First-principles data

HSE06 run on orthorhombic MgPt2In (Cmcm) finished: calculated band gap = 0.00 eV